Compound  Space group  Case  Functional  Result
Ti₄PdHg  P4/mmm  on the lattice of Zr4PdHg  SevenNet-l3i5 (machine-learned potential)  frequency of the lowest Γ-point optical mode (negative values denote imaginary frequencies) 38.20 1/cm
TiNbSiC  P-6m2  -  HSE  computed energy gap 0.00 eV